* low-density amorphous structure of InGaZnO4 at 5.53 grams per cubic centimetre, In atom (bonded to 6 O; 2.56 Å from the defect) at interstitial H (charge -1; as a hydroxyl; nearest metals In at 2.6 Å, In at 2.7 Å, In at 2.9 Å, Ga at 3.1 Å and In at 3.3 Å): HSE06 on r2SCAN geometries (remark: such values missed their lab check, which had only other elements; a learned potential made the glass; metals trap two of the electrons, and in HSE06 such forms are almost never as stable as charge +1) ¹¹⁵In NMR quadrupolar coupling parameter C_Q -167 MHz